First-principles data

sphalerite-type cadmium telluride, Cd-site vacancy, total magnetization (μB): 1 for q = -1, 0 for q = -2 by hybrid DFT (HSE06) (remark: one charge is never the lowest (negative U)) => generalised configuration coordinate offset ΔQ between the -1 and -2 charge states 5.85 amu^½ Å, ΔR_max between charge states -1 and -2 0.28 Å